4H-SiC [P63mc], vanadium (V, which isn't a vacancy) on Si's site next to interstitial C, 4H polytype, charge +1, spin 1, on the quasi-cubic site of Si, about C3v symmetry, nucleus: C with 1 C at 1.32 Å and 1 V at 1.75 Å, part of the defect, 1.75 Å from the atom with the most spin by PBEsol on HSE06 geometries (remark: the ground state is unsure) → isotropic ¹³C hyperfine coupling constant 0.97 MHz, b(¹³C) (where A∥ = a + 2b) -7.62 MHz, spin density integrated over the atom's Voronoi cell 0.387 electrons
C [Fd-3m], Mg on C's site next to interstitial C, charge -1, spin 1/2, about Cs symmetry, nucleus: C with 4 C at 1.38 to 1.55 Å, 1.38 Å from the atom with the most spin by r²SCAN on HSE06 geometries (remark: in a test radical the isotropic part was over 25% off the all-electron value) → isotropic ¹³C hyperfine coupling constant -26.2 MHz, b(¹³C) (where A∥ = a + 2b) -1.60 MHz